Calculated properties

Ti(HCl)(NH)Cl adsorbed on the N/Ti-terminated TiN(100) surface was studied in rev-vdW-DF2, where its intra-adsorbate Ti–N bond length equals 1.82 Å and its intra-adsorbate N–H bond length equals 1.02 Å.